First-principles data

Crystal & Symmetry & System & Functional & Remark & Mean electron effective mass [electron masses] \\
\hline
orthorhombic HfTiSi₂O₈ & Pmmm, orthorhombic & biaxially strained by -4.5% in the (010) plane & GGA-PBEsol & - & 0.69 \\
tetragonal AlAsO₄ & I4̄, tetragonal & biaxially strained by -0.8% in the (001) plane & GGA-PBEsol & - & 0.58 \\
Ga2AlN3 & C2/m & - & GGA-PBE & - & 0.23 \\
monoclinic Ag₂TaNbO₆ & C2, monoclinic & - & GGA-PBEsol & - & 0.72 \\
trigonal ordered Ti₀.₅Zr₀.₅S₂ & P3m1, trigonal & ε_[112̄0] = +0.75%, uniaxial & PBE+D3(BJ) & doubtful: the gap is so narrow that the bands may be inverted & 0.98 \\
trigonal K₃IBr₂ & P3̄m1, trigonal & - & GGA-PBE & - & 0.38 \\
trigonal SrZrCO & P3m1, trigonal & - & SCAN & - & 0.80 \\
orthorhombic NaLiGa₂Se₄ & C222₁, orthorhombic & ε_[010] = +1%, uniaxial & GGA-PBEsol & - & 0.25 \\
K2Hg3Si2S8 & C2 & - & r²SCAN+D3(BJ) & - & 0.45 \\
LaHfNO2 & I212121 & - & r²SCAN & - & 0.66 \\
Mo2SeTe3 & P3m1 & - & rev-vdW-DF2 & - & 0.52 \\
Zn5HgS6 & P3m1 & - & LDA & - & 0.15 \\